DFT results

Crystal & Space group & System & Method & Remark & Specific surface energy [J m-2] \\
\hline
(110)-oriented WCr4 surface & I4/m, #87 & 9.2 Å thick film & vdW-DF-C09 & doubtful: it includes the strain energy of another functional's geometry & 4.1 \\